compound; symmetry; theory; remark; result; expt.
Co2O4Zn; P2/m, monoclinic; r2SCAN; -; "κ_L along a at 300 K (BTE, r2SCAN) 12.24 W/(m·K); phonon thermal conductivity along b at 300 K from r²SCAN Boltzmann transport calculations 16.41 W/(m·K); κ_L along c at 300 K (r2SCAN-BTE) 5.19 W/(m·K); r2SCAN BTE mean free path Λ_50 at 50% thermal conductivity accumulation at 300 K 8.2 nm; mean κ_lat at 300 K with no phonon–isotope scattering (r2SCAN phonon BTE) 11.01 W/(m·K); four-phonon scattering fraction for heat-carrying modes at 300 K from the Boltzmann transport equation with r2SCAN 17.7 %"; -
Ge4SiSn3; Pmn2_1, orthorhombic; r2SCAN+rVV10; without scattering by electrons; "κ_L along a at 300 K (BTE, r2SCAN) 22.83 W/(m·K); phonon thermal conductivity along b at 300 K from r²SCAN Boltzmann transport calculations 20.91 W/(m·K); κ_L along c at 300 K (r2SCAN-BTE) 19.83 W/(m·K); mean κ_lat at 300 K with no phonon–isotope scattering (r2SCAN phonon BTE) 22.63 W/(m·K); r2SCAN Boltzmann-transport lattice thermal conductivity κ_l along the best-conducting direction at 300 K 22.83 W/(m·K)"; -
Ag2CdSiTe4; Pc, monoclinic; r2SCAN+rVV10; -; "κ_L along a at 300 K (BTE, r2SCAN) 0.65 W/(m·K); phonon thermal conductivity along b at 300 K from r²SCAN Boltzmann transport calculations 0.59 W/(m·K); κ_L along c at 300 K (r2SCAN-BTE) 0.69 W/(m·K); r2SCAN BTE mean free path Λ_50 at 50% thermal conductivity accumulation at 300 K 44.6 nm; mean κ_lat at 300 K with no phonon–isotope scattering (r2SCAN phonon BTE) 0.65 W/(m·K); four-phonon scattering fraction for heat-carrying modes at 300 K from the Boltzmann transport equation with r2SCAN 28.4 %"; -
Cu3In6SiTe13Tl; P1, triclinic; r2SCAN+rVV10; -; "κ_L along a at 300 K (BTE, r2SCAN) 0.38 W/(m·K); phonon thermal conductivity along b at 300 K from r²SCAN Boltzmann transport calculations 0.38 W/(m·K); κ_L along c at 300 K (r2SCAN-BTE) 0.33 W/(m·K); r2SCAN BTE mean free path Λ_50 at 50% thermal conductivity accumulation at 300 K 23.0 nm; mean κ_lat at 300 K with no phonon–isotope scattering (r2SCAN phonon BTE) 0.37 W/(m·K); four-phonon scattering fraction for heat-carrying modes at 300 K from the Boltzmann transport equation with r2SCAN 24.0 %"; -
kyanite (Al2O5Si); -; r2SCAN; -; "κ_L along a at 300 K (BTE, r2SCAN) 24.40 W/(m·K); phonon thermal conductivity along b at 300 K from r²SCAN Boltzmann transport calculations 21.96 W/(m·K); κ_L along c at 300 K (r2SCAN-BTE) 24.09 W/(m·K); r2SCAN BTE mean free path Λ_50 at 50% thermal conductivity accumulation at 300 K 85.5 nm; mean κ_lat at 300 K with no phonon–isotope scattering (r2SCAN phonon BTE) 23.47 W/(m·K); four-phonon scattering fraction for heat-carrying modes at 300 K from the Boltzmann transport equation with r2SCAN 2.2 %"; thermal conductivity = 14.2 W/(m K) (kyanite, polycrystal, 298 K), thermal conductivity = 14.18 W/(m K) (kyanite, 295 K)
HgTe2Zn; Pna2_1, orthorhombic; r2SCAN+rVV10; -; "κ_L along a at 300 K (BTE, r2SCAN) 0.82 W/(m·K); phonon thermal conductivity along b at 300 K from r²SCAN Boltzmann transport calculations 0.89 W/(m·K); κ_L along c at 300 K (r2SCAN-BTE) 0.98 W/(m·K); r2SCAN BTE mean free path Λ_50 at 50% thermal conductivity accumulation at 300 K 41.9 nm; mean κ_lat at 300 K with no phonon–isotope scattering (r2SCAN phonon BTE) 0.90 W/(m·K); four-phonon scattering fraction for heat-carrying modes at 300 K from the Boltzmann transport equation with r2SCAN 27.0 %"; -
O6SrTeZr; P312, trigonal; r2SCAN; -; "κ_L along a at 300 K (BTE, r2SCAN) 6.03 W/(m·K); phonon thermal conductivity along b at 300 K from r²SCAN Boltzmann transport calculations 6.03 W/(m·K); κ_L along c at 300 K (r2SCAN-BTE) 3.41 W/(m·K); r2SCAN BTE mean free path Λ_50 at 50% thermal conductivity accumulation at 300 K 24.4 nm; mean κ_lat at 300 K with no phonon–isotope scattering (r2SCAN phonon BTE) 5.21 W/(m·K); four-phonon scattering fraction for heat-carrying modes at 300 K from the Boltzmann transport equation with r2SCAN 5.7 %"; -
HfNiSi; Pnma; r2SCAN; "without scattering by electrons; metallic, and in good metals electrons carry most of the heat; the lattice part leaves out scattering by electrons, so may be too high"; "κ_L along a at 300 K (BTE, r2SCAN) 18.01 W/(m·K); phonon thermal conductivity along b at 300 K from r²SCAN Boltzmann transport calculations 16.69 W/(m·K); κ_L along c at 300 K (r2SCAN-BTE) 13.21 W/(m·K); mean κ_lat at 300 K with no phonon–isotope scattering (r2SCAN phonon BTE) 16.62 W/(m·K); r2SCAN Boltzmann-transport lattice thermal conductivity κ_l along the best-conducting direction at 300 K 18.01 W/(m·K)"; -
InNaSb2; P2_1, monoclinic; r2SCAN+rVV10; -; "κ_L along a at 300 K (BTE, r2SCAN) 0.69 W/(m·K); phonon thermal conductivity along b at 300 K from r²SCAN Boltzmann transport calculations 0.59 W/(m·K); κ_L along c at 300 K (r2SCAN-BTE) 0.29 W/(m·K); r2SCAN BTE mean free path Λ_50 at 50% thermal conductivity accumulation at 300 K 13.9 nm; mean κ_lat at 300 K with no phonon–isotope scattering (r2SCAN phonon BTE) 0.52 W/(m·K); four-phonon scattering fraction for heat-carrying modes at 300 K from the Boltzmann transport equation with r2SCAN 21.3 %"; -
B4ErW; Pbam, orthorhombic; r2SCAN; "without scattering by electrons; metallic, and in good metals electrons carry most of the heat; the lattice part leaves out scattering by electrons, so may be too high"; "κ_L along a at 300 K (BTE, r2SCAN) 37.05 W/(m·K); phonon thermal conductivity along b at 300 K from r²SCAN Boltzmann transport calculations 27.82 W/(m·K); κ_L along c at 300 K (r2SCAN-BTE) 45.14 W/(m·K); mean κ_lat at 300 K with no phonon–isotope scattering (r2SCAN phonon BTE) 39.51 W/(m·K); r2SCAN Boltzmann-transport lattice thermal conductivity κ_l along the best-conducting direction at 300 K 45.14 W/(m·K)"; -
Mg14CdZnO16; P4/mmm; r2SCAN; -; "κ_L along a at 300 K (BTE, r2SCAN) 15.61 W/(m·K); phonon thermal conductivity along b at 300 K from r²SCAN Boltzmann transport calculations 15.61 W/(m·K); κ_L along c at 300 K (r2SCAN-BTE) 16.05 W/(m·K); r2SCAN BTE mean free path Λ_50 at 50% thermal conductivity accumulation at 300 K 163.2 nm; mean κ_lat at 300 K with no phonon–isotope scattering (r2SCAN phonon BTE) 16.25 W/(m·K); four-phonon scattering fraction for heat-carrying modes at 300 K from the Boltzmann transport equation with r2SCAN 4.3 %"; -
AlO4Sb; P2/c, monoclinic; r2SCAN; -; "κ_L along a at 300 K (BTE, r2SCAN) 25.59 W/(m·K); phonon thermal conductivity along b at 300 K from r²SCAN Boltzmann transport calculations 21.05 W/(m·K); κ_L along c at 300 K (r2SCAN-BTE) 26.50 W/(m·K); r2SCAN BTE mean free path Λ_50 at 50% thermal conductivity accumulation at 300 K 101.8 nm; mean κ_lat at 300 K with no phonon–isotope scattering (r2SCAN phonon BTE) 24.56 W/(m·K); four-phonon scattering fraction for heat-carrying modes at 300 K from the Boltzmann transport equation with r2SCAN 1.6 %"; -
Ag2In2STe3; C2, monoclinic; r2SCAN+rVV10; -; "κ_L along a at 300 K (BTE, r2SCAN) 0.90 W/(m·K); phonon thermal conductivity along b at 300 K from r²SCAN Boltzmann transport calculations 0.90 W/(m·K); κ_L along c at 300 K (r2SCAN-BTE) 0.83 W/(m·K); r2SCAN BTE mean free path Λ_50 at 50% thermal conductivity accumulation at 300 K 34.9 nm; mean κ_lat at 300 K with no phonon–isotope scattering (r2SCAN phonon BTE) 0.85 W/(m·K); four-phonon scattering fraction for heat-carrying modes at 300 K from the Boltzmann transport equation with r2SCAN 28.4 %"; -
AlGaSb2; R3m, rhombohedral; r2SCAN+rVV10; -; "κ_L along a at 300 K (BTE, r2SCAN) 41.33 W/(m·K); phonon thermal conductivity along b at 300 K from r²SCAN Boltzmann transport calculations 41.33 W/(m·K); κ_L along c at 300 K (r2SCAN-BTE) 38.05 W/(m·K); r2SCAN BTE mean free path Λ_50 at 50% thermal conductivity accumulation at 300 K 825.6 nm; mean κ_lat at 300 K with no phonon–isotope scattering (r2SCAN phonon BTE) 41.11 W/(m·K); four-phonon scattering fraction for heat-carrying modes at 300 K from the Boltzmann transport equation with r2SCAN 18.9 %"; -
O3RaSi; C2/c, monoclinic; r2SCAN; -; "κ_L along a at 300 K (BTE, r2SCAN) 2.16 W/(m·K); phonon thermal conductivity along b at 300 K from r²SCAN Boltzmann transport calculations 2.20 W/(m·K); κ_L along c at 300 K (r2SCAN-BTE) 2.60 W/(m·K); r2SCAN BTE mean free path Λ_50 at 50% thermal conductivity accumulation at 300 K 57.4 nm; mean κ_lat at 300 K with no phonon–isotope scattering (r2SCAN phonon BTE) 2.40 W/(m·K); four-phonon scattering fraction for heat-carrying modes at 300 K from the Boltzmann transport equation with r2SCAN 6.7 %"; -
AgAs2AuTe2; C2, monoclinic; r2SCAN+rVV10; -; "κ_L along a at 300 K (BTE, r2SCAN) 2.03 W/(m·K); phonon thermal conductivity along b at 300 K from r²SCAN Boltzmann transport calculations 1.01 W/(m·K); κ_L along c at 300 K (r2SCAN-BTE) 1.51 W/(m·K); r2SCAN BTE mean free path Λ_50 at 50% thermal conductivity accumulation at 300 K 30.6 nm; mean κ_lat at 300 K with no phonon–isotope scattering (r2SCAN phonon BTE) 1.51 W/(m·K); four-phonon scattering fraction for heat-carrying modes at 300 K from the Boltzmann transport equation with r2SCAN 15.4 %"; -